At the PBE+D3(BJ) level, InVTe3 (P3m1) ((0001) plane strained biaxially by -2%) shows a strain normal to the (0001) plane of 1.291 %.
At the rSCAN level, FeSb (Cmcm) ((001) plane strained biaxially by -0.5%) shows a density of states within about 0.4 eV of the Fermi level of 0.710 states/eV per atom and a largest spin moment on one atom of 2.113 μB.
At the WC level, NbMoN2 (P-6m2) (remark: doubtful: it includes the strain energy of another functional's geometry) shows a formation energy of -1.03 eV/atom.
At the r²SCAN level, thortveitite-type Lu2Si2O7 shows a lowest optical phonon at the zone centre (negative if imaginary) of 90.81 cm⁻¹.
Experiment gives Pb0.5Sr0.5TiO3 (alloy) an optical gap of 3.55 eV (film). At the RPBE level, SrPbTi2O6 (P4/mmm) ((001) plane strained biaxially by -2.4%) shows a computed band gap of 1.86 eV.
According to DFT-LDA, AgAlTe2 (Pm) (-1.5% uniaxial strain along [100]) (remark: doubtful: the average over energy may be far from the value at the Fermi level itself, and can even change the other way) has a density of states within about 0.4 eV of the Fermi level of 0.455 states/eV per atom.
At the GGA-PBE level, Ba2SrTi3O9 (P4mm) ((100) plane strained biaxially by +1%) shows a hole mass (harmonic mean over directions) of 1.311 m_e, an energy relative to the unstrained cell of 1.309 meV/atom and a mean in-plane stress, positive in tension of 1.801 GPa.
According to GGA-PBEsol, ScInO3 (R3c) has an elastic constant C13 of 118.7 GPa, an elastic constant C33 of 230.0 GPa and an elastic constant C44 of 71.26 GPa.
According to r²SCAN, PdCo2 (P-3m1) has a density of states within about 0.2 eV of the Fermi level of 0.814 states/eV per atom, a mean Fermi velocity of 3.830 10⁵ m/s, a spin polarisation near the Fermi level of -65.30 % and a largest spin moment on one atom of 2.062 μB.
According to PBE+D3(BJ), ScBN2 (Cm) has a computed band gap of 0.00 eV.
According to GW (G₀W₀@PBE), LaBiGa2O6 (R3) has a computed band gap of 4.33 eV.
According to GGA-PBE, YCrAsS (P4/nmm) (on the lattice of LaCrAsS) has a density of states within about 0.2 eV of the Fermi level of 0.252 states/eV per atom and a largest spin moment on one atom of 3.029 μB.